Simulation summary

We ran MACE-MPA-0 (machine-learned potential) on Al2NbTi (Fm-3m) and found that its formation energy is -0.15 eV per atom.
We ran AM05 on FeMn3P4 (Pm) (+1.5% biaxial strain in the (010) plane) and found that its magnetic moment is 0.44 μB per atom.
We ran GFN1-xTB (tight binding) on Si2CGe (P3m1) (+2.4% uniaxial strain along [11-20]) and found that its density of states within about 0.2 eV of the Fermi level is 0.057 states/eV per atom, its energy relative to the unstrained cell is 4.345 meV/atom and its uniaxial stress, positive in tension is 3.513 GPa.
We ran SCAN on CuMo (P4/nmm) (remark: doubtful: it includes the strain energy of another functional's geometry) and found that its formation energy is 0.25 eV per atom.
When TiCuN2 (P6_3/mmc) is calculated with PET-OMat-S (machine-learned potential), the volume is 9.8 Å³ per atom.
We ran rSCAN on YB6 (Pm-3m) and found that its formation energy is -0.47 eV per atom.
We ran PET-MAD-S 1.6 (machine-learned potential) on Sc2PBr (P4/mmm) (at 8 GPa) and found that its volume is 17.2 Å³ per atom.
We ran DFT (PBE) on zinc-blende GaSb (F-43m) and found that its bulk modulus is 45 GPa. Measurements on it find a bulk modulus of 56.3 GPa (zincblende).
We ran DFT (PBEsol) on WZ GaAs and found that its calculated band gap is 0.41 eV. As measured, GaAs (ZnS type, F-43m) has a band gap of 1.35 eV (298 K).
We ran PET-MAD-S 1.6 (machine-learned potential) on TaGe (F-43m) and found that its elastic constant C11 is 83.29 GPa, its elastic constant C12 is 93.46 GPa and its elastic constant C44 is -20.90 GPa.
When RbBrF6 (R-3) (on the lattice of CsBrF6) is calculated with DFT (PBEsol) (remark: doubtful), the lowest optical phonon at the zone centre (negative if imaginary) is 40.49 cm⁻¹.
We ran DFT (PBEsol) on an atomically thin sheet of ZrHfSe4 (+3% uniaxial strain along a shortest lattice vector) and found that its ionization energy is 5.50 eV.
We ran SevenNet-0 (machine-learned potential) on RbSO2F (P2_1/m) (+2% biaxial strain in the (001) plane) and found that its energy relative to the unstrained cell is 1.480 meV/atom and its mean in-plane stress, positive in tension is 0.551 GPa.
When Ag2CuAl (P4/mmm) is calculated with EAM (force field) (remark: without LO-TO splitting), the highest zone-center phonon is 273 cm⁻¹.
We ran PET-OMat-S (machine-learned potential) on Ti2Cu2Ag (R3m) (remark: without LO-TO splitting) and found that its highest zone-center phonon is 241 cm⁻¹.
We ran PET-OMat-S+D3(BJ) (machine-learned potential) on PbSi3Ge4 (Amm2) and found that its lowest optical phonon at the zone centre (negative if imaginary) is 17.65 cm⁻¹.